Computed values

neutral Ti atom interacting with a neutral Rb atom in vacuum, best candidate found for the electronic ground state
functional: scalar-relativistic r2SCAN
energy gap between the two lowest electronic configurations found at 0.6 Å: 0.21 eV
energy gap between the two lowest electronic configurations found at 0.7 Å: 0.86 eV
energy gap between the two lowest electronic configurations found at 0.8 Å: 0.43 eV
energy gap between the two lowest electronic configurations found at 0.9 Å: 0.86 eV
energy gap between the two lowest electronic configurations found at 1 Å: 0.52 eV
energy gap between the two lowest electronic configurations found at 1.1 Å: 0.78 eV

AlSb (space group F-43m), B on Al's site, neutral
functional: GGA-PBEsol
radial distance R of the 4 nearest Sb atoms from B: 2.36 Å
B–Sb bond-stretching force constant (4 nearest Sb neighbours): 4.3 eV/Å²

substrate-free HfO₂ film with a thickness of 16 cation layers, cut parallel to the (011) plane of the polar Pca21 crystal, polar along c, both faces bare and identified by their as-cleaved polarity
functional: LDA on r2SCAN+rVV10 geometries
remark: not checked against measurements; the film left that phase as it relaxed, and what it became depends on the search; the phase may yet survive in DFT; a lower form may have been missed
slab energy in excess of the bulk crystal divided by the total area of both surfaces: 1.917 J m⁻²
energy with respect to the bulk monoclinic (P21/c) phase: 326.3 meV per cation
E_vac(P+ face) − E_vac(P− face): 0.00 eV

CuAl₂ (space group I4/mcm), W atom occupying a Cu lattice site (W(Cu))
functional: r2SCAN + defect scattering theory
remark: not checked against measurements
Δρ0,avg/c in the dilute limit: 18.9 μΩ cm per at.%
dρ_0,a/dc (c → 0): 19.3 μΩ cm per at.%
specific residual resistivity along the c axis (dilute limit): 18.0 μΩ cm per at.%

ZnO, layered hexagonal, buckling suppressed by constraint, Mg dopant on 25% of cation sites, cell and ions relaxed to zero stress, single Zn₃₆Mg₁₂O₄₈ SQS cell
functional: r²SCAN
remark: not checked against measurements
cell parameter a: 3.441 Å
c-axis lattice parameter: 4.378 Å

reaction [WO₂Cl(OH)₂(H₂O)]⁻ + Cl⁻ + H⁺ ⇌ [WO₂Cl₂(OH)(H₂O)]⁻ + H₂O in aqueous solution
functional: DLPNO-CCSD(T)/CBS//B3LYP-D4 plus ωB97M-V/SMD solvation with no outer waters and a literature proton hydration energy
remark: not checked against measurements, and ωB97M-V/SMD's mean absolute error on binding constants is 8.1 log units
logarithm of the equilibrium constant (log_10 K) at 25 °C: 7.3

gas-phase reaction Al(CH3)Br2 → Al(CH3)Br + Br
functional: RPBE//PBE0-D3(BJ)
remark: not checked against measurements
ΔrH(298 K): 382.8 kJ mol⁻¹

otherwise H-covered Si(001)-2×1, reaction B2H6(g) → BH3* + BH3(g) (dissociative adsorption; one BH3 stays on the Si atom) at the two atoms of one dimer (bare Si and bare Ge), 2.36 nm² cell
functional: rev-vdW-DF2//r2SCAN+rVV10
remark: r2SCAN+rVV10 missed its lab check on barriers; a lower path may exist; no saddle was found
activation energy from the adsorbed state: 1.08 eV
overall energy barrier including desorption (largest rise from any state to a later one): 1.08 eV

wurtzite ZnO:La with 12.5% cation-site substitution and 6.25% of cation sites vacant for charge compensation, cell and ions relaxed to zero stress, single Zn₃₉La₆O₄₈ SQS cell
functional: LDA
remark: not checked against measurements; the cell is held, and may deform if free
basal-plane static dielectric constant at fixed strain: 13.64
ε33^S (static): 12.80

neutral Fe atom interacting with a neutral Ba atom in vacuum, best candidate found for the electronic ground state
functional: scalar-relativistic r2SCAN
highest occupied molecular orbital energy at a separation of 2.2 Å: -2.68 eV

gas-phase ion-pair formation e⁻ + IrCp(C2H4)(CO) → IrCp(CO)⁻ + C2H4⁺ + e⁻
functional: r2SCAN-D4//ωB97X-D3(BJ)
remark: not checked against measurements
thermochemical onset at 0 K: 11.18 eV

hexagonal GaN, Zr atom occupying a Ga lattice site (Zr(Ga))
functional: HSE06 + a hydrogenic model with r2SCAN's band mass
remark: less sure for a partly filled d or f shell; the host's gap may be too narrow; this method missed its lab check
(1+/0) defect level above the top of the valence band: 3.19 eV
(1+/0) defect level below the bottom of the conduction band: 0.03 eV

wurtzite GaN containing 50 at.% scandium relative to total cations, cell and ions relaxed to zero stress, single Ga₂₄Sc₂₄N₄₈ SQS cell
functional: LDA
cell parameter a: 3.358 Å
c-axis lattice parameter: 5.008 Å

SiO₂ layer on the (001) surface of silicon, Si dangling bond (backed by three Si, a model of the Pb1 centre) with added OH (charge 0; 0.5 Å into the amorphous SiO2 from the interface; nearest its centre are O at 0.5 Å, H at 1.0 Å and Si at 1.3 Å) in a stack
functional: PBEsol on HSE06 geometries
remark: atoms' shifts narrowly missed their lab check; one small model of the interface
initial-state O 1s BE with the defect minus that without it, for one atom 3.3 Å from the defect center: 0.08 eV
initial-state Si 2p BE with the defect minus that without it, for one atom 3.3 Å from the defect center: 0.17 eV
initial-state O 1s BE with the defect minus that without it, for one atom 3.4 Å from the defect center: 0.08 eV
initial-state Si 2p BE with the defect minus that without it, for one atom 3.5 Å from the defect center: 0.18 eV
initial-state O 1s BE with the defect minus that without it, for one atom 3.5 Å from the defect center: -0.08 eV
initial-state Si 2p BE with the defect minus that without it, for one atom 3.8 Å from the defect center: 0.03 eV

clean (0001) surface of ruthenium, reaction Hf(OtBu)4 → Hf(OtBu)3* + OtBu* (Hf(OtBu)4 = tetrakis(tert-butoxo)hafnium) at a full inhibitor layer of ethanol (bound by EtOH → C2H5O* + ½ H2; 5.7 per nm²), surface cell area 1.57 nm², p = 10 Pa
functional: transition-state theory on r2SCAN+rVV10
remark: not checked against measurements; from a constrained structure, not a true saddle; the inhibitors move aside, over an unknown barrier; with estimated vibrations
base-10 logarithm of the Arrhenius A factor for reaction from the adsorbed precursor state in s⁻¹ at 250 °C: 11.8
decadic logarithm of the rate coefficient in s⁻¹ for reaction out of the adsorbed state at 250 °C: -21.2

wurtzite Al0.83Sc0.17N with Lu on 12.5% of the cation sites, stress-free, one quasi-random Al34Sc8Lu6N48 cell
functional: r2SCAN+rVV10
remark: this method missed its lab check
kt²: 17.5 %

a-InGaZnO (In:Ga:Zn = 3:2:1), H on metal at an O vacancy holding two H (charge 0)
functional: LAK on r2SCAN geometries
remark: such values missed their lab check, which had only other elements; a learned potential made the glass
average absolute value of C_Q(²H) across 4 sites: 0.068 MHz
lowest absolute value of C_Q(²H) across 4 sites: 0.060 MHz
unsigned quadrupolar coupling C_Q of the ²H nucleus, greatest value among 4 sites: 0.081 MHz
spread (1 s.d.) in the absolute value of the nuclear quadrupole coupling constant C_Q of ²H among 4 sites: 0.010 MHz

a-InGaZnO (In:Ga:Zn = 5:1:3), In atom (bonded to 6 O; 2.58 Å from the defect) at interstitial H (charge -1; as a hydroxyl; nearest metals In at 2.4 Å, In at 2.6 Å, In at 2.6 Å, Ga at 2.7 Å and In at 3.0 Å)
functional: r²SCAN
remark: not checked against measurements; a learned potential made the glass; the structure isn't a minimum in HSE06; it may ionize in a larger cell; metals trap two of the electrons, and in HSE06 such forms are almost never as stable as charge +1; without the cell's charged background, about 0.2 eV higher per unit of positive charge; with the core hole its sign may differ
initial-state In 1s core-level binding energy shift relative to the In average in the defect-free film: 0.51 eV
initial-state In 1s core-level binding energy shift relative to the same atom in the defect-free structure: 0.17 eV

non-crystalline Al₃Ir, liquid-quenched
functional: GGA-PBEsol
remark: a learned potential made the glass
density of states at the Fermi energy N(EF): 0.28 states/(eV atom)
energy above the P63/mmc crystal: 0.160 eV/atom

CH₃C(CH₃)N adsorbed on the N termination of epsilon-TaN(101̄1)
functional: RPBE//rev-vdW-DF2
remark: the same calculation in rev-vdW-DF2 missed its lab check
E_f [CH₄(g)/NH₃(g)/H₂(g) reference]: 2.08 eV

self-trapped-hole peroxide state (q = +2) in a-In-Ga-Zn-O with In:Ga:Zn = 1:3:6, mean value for sites at the upper edge of the valence band
functional: HSE06 (relaxed in HSE06)
remark: a learned potential made the glass; not checked against measurements, and a related check on crystals missed
effective correlation energy U_eff: -0.49 eV

AlEt3 adsorbed on bare Ti(0001), intact molecule, surface coverage 0.84 nm^-2
functional: r2SCAN+rVV10
remark: this method missed its lab check; the slab's magnetism is unchecked; the slab's magnetism is probably much exaggerated; counts from the monomer, though the vapour can be largely dimers; at best metastable, as a reacted form is lower in r2SCAN+rVV10
adsorption energy (negative if bound): -2.38 eV

neutral Ag atom interacting with a neutral Hg atom in vacuum, lowest electronic state found, head-on collision, vs. center-of-mass energy
functional: scalar-relativistic CCSD(T)
remark: not checked against measurements; less sure, as one determinant describes the pair poorly
closest-approach distance at 300 eV: 1.010 Å

the reaction CH3CH(CH)NCHCNC(CH2)CH2* → CH3CH(C)NCHCNC(CH2)CH2* + H* on Ni(111)
functional: harmonic transition-state theory on rev-vdW-DF2
remark: this method missed its lab check on barriers
log10 of the forward rate constant in s⁻¹ at 200 °C: 8.1
log10 of the forward rate constant in s⁻¹ at 300 °C: 9.0
log10 of the forward rate constant in s⁻¹ at 400 °C: 9.6
log10 kb (s⁻¹ per site, unit coverages) at 300 °C: 7.2

Σ3 (111)[1-10] symmetric tilt grain boundary in bcc Ta
functional: PBEsol + Landauer transport
remark: the same calculation in r2SCAN missed its lab check; a lower structure may exist; may depend on the cell's size
Sharvin-corrected specific resistance: 0.929 fΩ m²
R̄: 62.1 %
Landauer–Büttiker conductance per unit area: 0.6682 ×10¹⁵ S/m²

amorphous InGaZnO4 (cooled at 3 K/ps), In atom (with a share of the trapped electrons; neighbours O at 2.04, 2.18, 2.23, 2.34 and 2.59 Å; nearest metal Zn at 2.65 Å; 2.31 Å from the defect) at an O vacancy (charge 0; the missing O was bonded to 1 In, 1 Ga and 2 Zn; nearest metals Zn at 1.4 Å, Zn at 1.7 Å, In at 2.3 Å, Ga at 2.7 Å and Ga at 3.1 Å)
functional: HSE06 ΔSCF on r2SCAN geometries
remark: not checked against measurements; a learned potential made the glass; includes a lasting rearrangement of the glass
In 3d core-level shift (CLS) from the mean In binding energy in the pristine film: -0.67 eV

near-interfacial O_i defect in an a-HfO₂/a-In₃GaZn₂O₈ stack, 1.8 Å into the amorphous In3GaZn2O8 from interface 1, bonded to 1 Hf + 1 In + 1 O at charge +2, bonded to 2 Hf + 1 Zn at charge -2
functional: r²SCAN
remark: one site in one model; shallow levels aren't counted; its depth differs with its charge
lowest-formation-energy charge state with the Fermi level at the valence band edge of amorphous In₃GaZn₂O₈: 0.00 e
equilibrium defect charge in the n-type limit, EF = EC of amorphous In₃GaZn₂O₈: -2 e

the gas-phase dissociation Ir(MeCp) → Ir + MeCp
functional: r2SCAN-D4//ωB97X-D3(BJ)
remark: not checked against measurements; includes a large, rough spin-orbit shift
bond dissociation energy (BDE) at 0 K: 2.99 eV

vacant O site near the boundary between non-crystalline Al₂O₃ and non-crystalline SiO₂, 2.6 Å into the amorphous Al2O3 from interface 1, total charge +1, reaction: H in the O vacancy → the vacancy + H on a nearby anion
functional: HSE06 + transition-state theory with a kT/h prefactor
remark: one path at one site in one model; the products have a lower arrangement; not checked against measurements
zero-point-corrected log10 of the reverse reaction rate in s⁻¹ at 125 °C: 7.3
zero-point-corrected log10 of the reverse reaction rate in s⁻¹ at 400 °C: 9.8

AlMe2Cl adsorbed on bare Cu2O(111), coverage 0.81 per nm², intact
functional: r2SCAN+rVV10
remark: not checked against measurements; the surface is metastable, as it has a lower form; at best metastable, as a reacted form is lower in r2SCAN+rVV10
adsorption energy relative to ½ [AlMe2Cl]2: -2.09 eV

amorphous In-Zn oxide (In:Zn = 2:1), O atom (bonded to 3 In; 3.40 Å from the defect) at interstitial H (charge +1; as a hydroxyl; nearest metals Zn at 2.3 Å, In at 2.6 Å, In at 2.7 Å, In at 2.8 Å and In at 2.8 Å)
functional: r²SCAN
remark: such values missed their lab check; a learned potential made the glass
oxygen-17 quadrupolar coupling C_Q: 4.82 MHz
electric field gradient asymmetry parameter: 0.61

amorphous SiCN:H dielectric whose H atomic fraction is 39% (represented by Si₃₆N₂₂C₂₈H₅₄), reaction Si-CH3 + H2O → Si-OH + CH4 of one molecule with one Si-CH3 bond, for one 1.86 Å Si–C bond selected for low transition-state energy, attacked Si coordinated by 3 N and 1 C, leaving C by 3 H and 1 Si, at 109°, 112° and 113° to the breaking bond
functional: transition-state theory on r2SCAN+rVV10
remark: not checked against measurements; the glass is a bond-switching model; no tunnelling or back reaction
log10 of the pre-exponential factor in s⁻¹ at 900 °C, including the zero-point contribution: 10.7